Calculated properties

HSE06 gives the complex formed by Ge on the Al site and the O vacancy in α-aluminium oxide [No. 167] (total spin moment of 0 μB in the +3 charge state and 1 μB in the +2 charge state, with a metastable structure in the +2 charge state) (remark: one charge is never the lowest (negative U); the pair isn't bound at some charges; such values missed their lab check) a photoluminescence linewidth at 0 K for recombination of a conduction-band electron with the defect in charge state +3 of 0.73 eV and an emission FWHM at 0 K for hole capture in charge state +2 of 0.74 eV.
DD-r2SCAN gives Ga on Si's site next to a vacancy of Si in 4H-SiC [P63mc] (on the hexagonal site of Si and the quasi-cubic site of Si, net spin 3 μB at charge -2 and 2 μB at charge -3) (remark: the spin is unsure; the pair isn't bound at some charges; such values missed their lab check) an emission FWHM at 0 K for hole capture in charge state -3 of 0.39 eV.
r2SCAN predicts that the complex formed by C on a lattice site and interstitial N in elemental silicon-I (spin state with total moment 1 μB for defect charge 0 and 0 μB for defect charge -1) (remark: such values missed their lab check) has an emission FWHM at 0 K for hole capture in charge state -1 of 0.16 eV.
HSE06 gives the complex formed by C on the Si site and C on the Si site in β-trisilicon tetranitride (total spin moment of 0 μB in the 0 charge state and 1 μB in the -1 charge state, with a metastable structure in the -1 charge state) (remark: one charge is never the lowest (negative U); the pair isn't bound at some charges; such values missed their lab check) a photoluminescence linewidth at 0 K for recombination of a conduction-band electron with the defect in charge state 0 of 0.56 eV and an emission FWHM at 0 K for hole capture in charge state -1 of 0.81 eV.
DD-r2SCAN gives the complex formed by Cd on the Ga site and the Ga vacancy in wurtzite gallium(III) nitride [No. 186] (spin state with total moment 1 μB for defect charge +1 and 0 μB for defect charge 0) (remark: the same atoms are lower as another defect; such values missed their lab check) a photoluminescence linewidth at 0 K for recombination of a conduction-band electron with the defect in charge state +1 of 0.43 eV.
HISS predicts that Sn on the Zr site in baddeleyite (zirconium oxide) (spin state with total moment 1 μB for defect charge -1 and 0 μB for defect charge -2) (remark: one charge is never the lowest (negative U); the host also self-traps holes; such values missed their lab check) has an emission FWHM at 0 K for hole capture in charge state -2 of 0.60 eV.
HSE06 predicts that the complex formed by Si on the Hf site and the O vacancy in monoclinic hafnium dioxide (3-coordinate O site, mean O–Hf bond length 2.08 Å, spin-only moments 0 μB (charge -2) and 1 μB (charge -3), charge -3 in a higher-lying local minimum) (remark: it has rearranged away from the named sites; one charge is never the lowest (negative U); the host also self-traps holes; such values missed their lab check) has an emission FWHM at 0 K for hole capture in charge state -3 of 0.46 eV.